tin silicide SnSi in I-4m2, no. 119 by RPBE → mean density of states in a window of roughly ±0.2 eV centred on E_F 0.408 states/eV per atom, average electron speed at the Fermi level 12.40 10⁵ m/s
Ga2SeS in Pmn21, no. 31, (100) face, thickness t = 5.6 Å by HSE06@PBE → EA 4.97 eV
hawleyite (cadmium(II) sulfide), (110) face, thickness t = 10.3 Å by HSE06@PBE → EA 4.19 eV [experiment: CdS (P63mc): electron affinity 4.5 eV]
WSSe in R3m by PET-OMAD-S+D3(BJ) (machine-learned potential) → mean atomic volume 17.6 A^3/atom